DFT results

At the r²SCAN level, monoclinic CaMgPuN3 (calcium magnesium plutonium nitride) (space group P2_1/m, No. 11) shows a cell volume per atom of 13 Å³/atom.

At the r²SCAN level, trigonal Ta10Ga6C (tantalum gallium carbide) (space group P-31m, No. 162) shows an elastic tensor component C11 of 372 GPa, an elastic tensor component C12 of 144 GPa, an elastic tensor component C13 of 108 GPa, an elastic tensor component C33 of 388 GPa, an elastic tensor component C44 of 111 GPa and an elastic tensor component C15 of 21.8 GPa.

According to r²SCAN, Tutton salt Rb2Mg(SO4)2·6H2O has a magnitude of the Mg quadrupole coupling constant of 4.68 MHz, a position of the highest-frequency peak in the magnesium NQR spectrum of 1.35 MHz, a S-site V_zz of -0.68 ×10²¹ V/m², an EFG asymmetry (S) of 0.66, a magnitude of the S quadrupole coupling constant of 1.14 MHz and a position of the highest-frequency peak in the sulfur NQR spectrum of 0.608 MHz.

According to r²SCAN+rVV10, orthorhombic Ca2CuSb2 (calcium copper antimonide) (space group Cmc2_1, No. 36) has a ħω_p of 2.53 eV, an rms electron group velocity at E_F of 3.52 ×10⁵ m/s, a ρ_0 × λ of 28.8 ×10⁻¹⁶ Ω m², a min. plasma freq. of 1.94 eV, a largest intraband plasma frequency of 3.17 eV and a figure of merit ρλ along the optimal transport axis of 19.7 ×10⁻¹⁶ Ω m².

At the r²SCAN level, tetragonal MnFeSi2 (manganese iron silicide) (space group P4/mmm, No. 123) shows a B_0 of 241 GPa.

At the r²SCAN level, rhombohedral Sc3WFe8 intermetallic (space group R3m, No. 160) shows a distance between nearest iron atoms of 2.42 Å, a nearest-neighbour bond length d(Sc–Fe) of 2.83 Å and a nearest-neighbour bond length d(W–Fe) of 2.84 Å.

At the r²SCAN+rVV10 shifted to the HSE06 gap level, monoclinic InGa2As3 (indium gallium arsenide) (space group Cc, No. 9) shows a refractive index (589 nm, 21° from c) of 3.81, a n_b(589 nm) of 3.81 and a refractive index at 589 nm for light polarized at 40° to a of 3.82.

At the r²SCAN level, Ti2Pd3 (space group C2/m) shows an average Bader charge of Ti of 1.40 e and an average Bader charge of Pd of -0.94 e.

At the r²SCAN+rVV10 level, monoclinic Ba2Rh intermetallic (space group C2/m, No. 12) shows a net magnetization of 0.0 μB per atom.

At the r²SCAN level, orthorhombic Co2LaNSb (space group Cmcm, No. 63) shows a ⟨V_Bader⟩(La) of 19.6 Å^3, a ⟨V_Bader⟩(Co) of 13.3 Å^3, a ⟨V_Bader⟩(Sb) of 22.8 Å^3 and a ⟨V_Bader⟩(N) of 12.5 Å^3.

At the r²SCAN level, orthorhombic Ca3Sn2O7 (calcium tin oxide) (space group Cmc2_1, No. 36) shows an elastic tensor component C44 of 74.7 GPa, an elastic tensor component C55 of 76.5 GPa and an elastic tensor component C66 of 76.0 GPa.

At the r²SCAN level, antiperovskite BInSc3 (space group Pm-3m, No. 221) shows a CIELAB lightness of 74, a color coordinate a* of -11, a b* (CIELAB color) of 3 and a chroma (C*_ab) of 11.

According to r²SCAN, tetragonal Ag2AuZn intermetallic (space group P4/mmm, No. 123) has a ⟨V_Bader⟩(Ag) of 16.5 Å^3, a ⟨V_Bader⟩(Au) of 20.3 Å^3 and a ⟨V_Bader⟩(Zn) of 12.9 Å^3.

According to r²SCAN+rVV10, monoclinic Cs2H2Po (space group C2/c, No. 15) has a m_e* of 0.65 m_e.

According to r²SCAN shifted to the HSE06 gap, monoclinic phosphoryl nitride (PON) (space group Cc, No. 9) has an optical absorption edge at 1 μm⁻¹ (direct transitions only) of 7.09 eV, a calculated onset–gap separation (E_onset − E_gap) of 0.25 eV, an optical absorption edge at 10 μm⁻¹ (direct transitions only) of 7.29 eV, an α at 589 nm (direct transitions only) of 0.00 per μm and an ideal solar conversion efficiency of a 0.5 micron thick PV cell without phonon-assisted absorption of 0.0 %.

According to r²SCAN, Hf2Au6Ga (space group C2/m) has an optical reflectivity R at 450 nm of 50 %, an optical reflectivity R at 550 nm of 51 %, an optical reflectivity R at 633 nm of 55 % and an optical reflectivity R at 650 nm of 55 %.